{"compound": "face-centered cubic gold", "system": "+3% equibiaxial strain in (111)", "method": "r2SCAN", "DOS within ~0.2 eV of E_F [states/eV per atom]": 0.271, "mean Fermi speed [10⁵ m/s]": 14.33, "orientationally averaged unscreened plasma frequency [eV]": 9.084, "ω_p (basal plane) [eV]": 9.011, "ħω_p,c [eV]": 9.228, "ρ_0λ averaged over transport directions [10⁻¹⁶ Ω m²]": 8.608, "observed": "unstrained Au (Fm-3m): plasma energy 8.6 eV (Drude fit to optical data), plasma energy 9.02 eV (Drude fit to measurements, epsilon infinity taken as 1), plasma energy 8.7 eV"}